First-principles data

HfNb$_2$Zr$_2$N$_5$ (Cm, No. 8) / DFT (PBE) / ΔE$_f$ -1.48 eV/atom
(110)-oriented Heusler VMn$_2$Al surface, film thickness 4.1 Å / DFT (PBE) (remark: doubtful) / surface energy 2.26 J/m2